{"compound": "Cu2 S4 Ti1 Zn1", "space_group": "P-42m", "method": "r²SCAN", "crystal density [g/cm^3]": 3.69, "energy relative to competing phases [meV/atom]": 34, "atomisation energy per atom [eV/atom]": 4.13}
{"compound": "Cu2 Eu1 Li1 P2", "space_group": "P-3m1", "method": "r²SCAN", "crystal density [g/cm^3]": 6.16, "energy relative to competing phases [meV/atom]": -27, "atomisation energy per atom [eV/atom]": 3.86, "N(EF) [per eV per atom]": 0.60}